Calculated properties

Al3Ru5Ti2 (P2/m, #10) by DFT-PBEsol → formation enthalpy -0.72 eV atom⁻¹
Rb2P2MnS6 (P2_1/c, #14) by DFT (LDA) (remark: doubtful: it includes the strain energy of another functional's geometry) → formation enthalpy -0.80 eV atom⁻¹
Mg2Pb8Te5SSe4 (Amm2, #38) by DFT-PBEsol → formation enthalpy -0.51 eV atom⁻¹
Cu3Ag2Pt (Pmmm, #47) by rMS-RPBEl (remark: doubtful: it includes the strain energy of another functional's geometry) → formation enthalpy 0.08 eV atom⁻¹